DFT results

* B1 In6 Sb7 in R3: evGW@r2SCAN calculated smallest direct gap 0.274 eV